Computed values

crystal	system	functional	remark	result
a-InGaZnO (In:Ga:Zn = 2:3:1)	O atom (bonded to 2 In and 1 Ga; 2.88 Å from the defect) at interstitial H (charge -1; as H on metal; nearest metals In at 1.8 Å, In at 2.1 Å, Ga at 2.7 Å, Ga at 2.8 Å and In at 3.2 Å)	HSE06 on r2SCAN geometries	such values missed their lab check; a learned potential made the glass; the structure isn't a minimum in HSE06; usually not the lowest form at this charge; includes a lasting rearrangement of the glass	¹⁷O NMR quadrupolar coupling parameter C_Q 4.99 MHz
amorphous InGaZnO4 (cooled at 3 K/ps)	O atom (bonded to 2 Ga and 1 Zn at 1.85 to 1.96 Å), defect-free, quenched sample 6	r2SCAN with semicore states	such values missed their lab check; a learned potential made the glass	¹⁷O NMR quadrupolar coupling parameter C_Q 4.82 MHz
amorphous In-Zn mixed oxide with a molar In-to-Zn ratio of 1:5	O atom (bonded to 4 Zn at 1.95 to 2.01 Å), melt-quench model no. 6, without defects	r2SCAN with semicore states	such values missed their lab check; a learned potential made the glass	¹⁷O NMR quadrupolar coupling parameter C_Q 1.37 MHz
a-InGaZnO (In:Ga:Zn = 3:2:1)	O atom (bonded to 1 In, 1 Ga and 1 Zn; to 2 In, 1 Ga and 1 Zn without the defect; 3.78 Å from the defect) at an O vacancy (charge 0; the missing O was bonded to 3 In and 1 Zn; nearest metals In at 1.9 Å, Zn at 1.9 Å, In at 2.1 Å, In at 3.2 Å and Zn at 3.5 Å)	r2SCAN	such values missed their lab check; a learned potential made the glass; it may ionize in a larger cell	¹⁷O NMR quadrupolar coupling parameter C_Q 4.38 MHz; asymmetry parameter of the nuclear quadrupole interaction 0.81